Calculated properties

We ran r2SCAN meta-GGA on orthorhombic ordered Sc<sub>0.8</sub>Al<sub>0.2</sub>N in Cmc2<sub>1</sub> and found that its ΔE<sub>f</sub> is -2.0 eV per atom.

We ran r2SCAN meta-GGA on trigonal CoGaAl<sub>2</sub> in P-3m1 and found that its ΔE<sub>f</sub> is -0.2 eV per atom.

When Bi2Ge2S5 in R-3m is calculated with r2SCAN+rVV10, the ΔE<sub>f</sub> is -0.2 eV per atom.

When orthorhombic Ni<sub>2</sub>TaSi in Pnma is calculated with r2SCAN meta-GGA, the ΔE<sub>f</sub> is -0.5 eV per atom.

When monoclinic La<sub>3</sub>ZrN<sub>4</sub> in P2/c is calculated with r2SCAN meta-GGA, the ΔE<sub>f</sub> is -1.6 eV per atom.

When tetragonal La<sub>2</sub>PdAg<sub>2</sub>Bi<sub>4</sub> in P4/mmm is calculated with r2SCAN+rVV10, the ΔE<sub>f</sub> is -0.5 eV per atom.

When monoclinic V<sub>2</sub>OS<sub>3</sub> in P2<sub>1</sub>/m is calculated with r2SCAN+rVV10, the ΔE<sub>f</sub> is -1.4 eV per atom.

Experiment gives HBO2 (phase not stated) a formation enthalpy of -794.25 kJ/mol (298.15 K). We ran r2SCAN+rVV10 on orthorhombic HBO<sub>2</sub> in Iba2 and found that its ΔE<sub>f</sub> is -2.0 eV per atom.

We ran r2SCAN meta-GGA on Fe13Sn3 in Pm-3m and found that its ΔE<sub>f</sub> is 0.1 eV per atom.

We ran r2SCAN+rVV10 on trigonal C<sub>3</sub>Sb<sub>4</sub> in P321 and found that its ΔE<sub>f</sub> is 0.0 eV per atom.

We ran r2SCAN+rVV10 on monoclinic Ba<sub>2</sub>Al<sub>2</sub>Se<sub>5</sub> in C2/c and found that its ΔE<sub>f</sub> is -1.7 eV per atom.

When monoclinic Mo<sub>3</sub>Al<sub>4</sub>B<sub>2</sub> in C2/m is calculated with r2SCAN meta-GGA, the ΔE<sub>f</sub> is -0.4 eV per atom.